{"formula": "O vacancy with 2 added F atoms near the monoclinic HfO2(001)/amorphous SiO2 interface", "case": "1.5 Å from interface 1, on the monoclinic HfO2 side", "xc": "HISS", "remark": "one site in one model; shallow levels aren't counted", "lowest-energy charge state with the Fermi level at the valence-band maximum of monoclinic HfO2 [e]": 0.00, "lowest-formation-energy charge state for EF at the conduction band edge of m-HfO2 [e]": -1}